## Fe9C [P63mc]
PBEsol with spin-orbit coupling in second variation results
PBEsol magnetic anisotropy constant K: 3.12 MJ/m³
anisotropy energy E$_{ani}$ per magnetic atom from the PBEsol functional: 0.246 meV
PBEsol orbital moment on the atom with the largest magnetic moment: 0.091 μB